VIrGe (P-6m2, no. 187); r2SCAN meta-GGA; plasma frequency 4.15 eV; RMS Fermi velocity 3.97 ×10⁵ m/s; interconnect figure of merit ρλ 12.8 ×10⁻¹⁶ Ω m²; lowest plasma frequency ω_p 2.93 eV; maximum plasma frequency 4.64 eV; ρλ along the most favorable axis 10.3 ×10⁻¹⁶ Ω m²